DFT results

crystal; symmetry; method; principal component of the electric field gradient at the aluminum site [×10²¹ V/m²]; Al-site field-gradient asymmetry parameter; absolute value of the nuclear quadrupole coupling constant of aluminum [MHz]; highest Al NQR frequency [MHz]
Mg3Pd12Al; No. 123; r2SCAN; -0.37; 0.00; 1.30; 0.389